Simulation summary

- fluorine diffusion in the W lattice: GGA-PBEsol (remark: the same calculation in r2SCAN missed its lab check) energy of the substitutional F above the most stable state of F there 0.00 eV, energy of the interstitial F above the most stable state of F there 0.68 eV